formula  symmetry  system  method  remark  formation enthalpy [eV]
VTa4NbC6  P3m1  neutral Va_{Nb}, 48-atom host supercell, chemical potentials taken from the elemental phases  MS0  doubtful: it includes the strain energy of another functional's geometry  4.11
SnSiGe2  P3m1  neutral Si_{Ge} (site 4 of 4), 32-atom host supercell, chemical potentials taken from the elemental phases  GGA-PBEsol  -  0.08
CoAu2CuSn4  P3m1  neutral Cu_{Au} (next to 1 Au, 1 Cu and 6 Sn), 32-atom host supercell, chemical potentials taken from the elemental phases  rMS-RPBEl  doubtful: it includes the strain energy of another functional's geometry  0.46
BeH2  I-42d  neutral H interstitial, 48-atom cell, Be-rich  r2SCAN+D4  doubtful: it includes the strain energy of another functional's geometry  2.79
SrPt3Ga2  P6/mmm  neutral Ga_{Pt}, 36-atom host supercell, chemical potentials taken from the elemental phases  r²SCAN  -  1.59
In2Ga4As5Sb  Pm  neutral As_{Ga} (site 2 of 4), 24-atom host supercell, chemical potentials taken from the elemental phases  r2SCAN+D3(BJ)  -  2.13
La2YPt4Ga3  C222  neutral Y_{La}, 30-atom host supercell, chemical potentials taken from the elemental phases  rev-vdW-DF2  doubtful: it includes the strain energy of another functional's geometry  0.00
B4P3Sb  Amm2  neutral Va_{P} (site 1 of 2), 64-atom host supercell, chemical potentials taken from the elemental phases  r2SCAN+rVV10  -  2.24
Ga2AlN2P  Imm2  neutral Va_{Al}, 30-atom host supercell, chemical potentials taken from the elemental phases  mBEEF  doubtful: it includes the strain energy of another functional's geometry  3.89
Ag8In2Sn  P-1  neutral Sn-on-In antisite, 33-atom cell, from the pure elements  PET-OMat-S (machine-learned potential)  -  0.14
Hf5ZrN5  C2/m  neutral Va_{N} (site 1 of 3), 33-atom host supercell, chemical potentials taken from the elemental phases  r²SCAN  doubtful  3.71
BrCl (bromine(I) chloride)  Cmcm  neutral H_{i}, Br-rich case, periodic cell with 32 atoms  r2SCAN+D3(BJ)  -  0.84
CaAu2GaGe  P4/nmm  neutral Au_{Ca}, 30-atom host supercell, chemical potentials taken from the elemental phases  r2SCAN+SOC  doubtful: it includes the strain energy of another functional's geometry  3.74
Pd4In3Al  P4/mmm  neutral Pd_{Al}, 32-atom host supercell, chemical potentials taken from the elemental phases  GGA-PBEsol  doubtful  1.32
InGa3Al2P6  Pmm2  neutral Va_{P} (site 6 of 6), 24-atom host supercell, chemical potentials taken from the elemental phases  r²SCAN  -  3.91
SrCaAg2  Pmma  neutral Va_{Ca}, 32-atom host supercell, chemical potentials taken from the elemental phases  MACE-MPA-0 (machine-learned potential)  -  1.71
Mg2SnSiN4  P222_1  neutral Va_{N} (next to 1 Si), 32-atom host supercell, chemical potentials taken from the elemental phases  HSE06  -  3.30
YMnGe  Pnma  neutral Va_{Ge}, 24-atom host supercell, chemical potentials taken from the elemental phases  GGA-PBEsol  -  3.71
Ga5AlAs3Sb3  Pm  neutral Al_{Ga} (site 5 of 5), 24-atom host supercell, chemical potentials taken from the elemental phases  SOGGA  doubtful: it includes the strain energy of another functional's geometry  -0.01
ScRh2NiB  P4/mmm  neutral Rh_{Sc}, 30-atom host supercell, chemical potentials taken from the elemental phases  PET-OMat-S (machine-learned potential)  -  4.53
Ba2CuGa7  P4mm  neutral Ba_{i}, 30-atom host supercell, chemical potentials taken from the elemental phases  PET-OMAD-S (machine-learned potential)  -  3.59
TiTaC  R3m  neutral Va_{C} (site 1 of 2), 24-atom host supercell, chemical potentials taken from the elemental phases  r2SCAN+SOC  doubtful: it includes the strain energy of another functional's geometry  2.77
TlMnSbI6  P312  neutral Li_{i}, 27-atom host supercell, chemical potentials taken from the elemental phases  r²SCAN  -  -0.74
Sb4SeTe5  Cm  neutral Va_{Te} (site 2 of 5), 30-atom host supercell, chemical potentials taken from the elemental phases  r2SCAN+D3(BJ)  -  1.63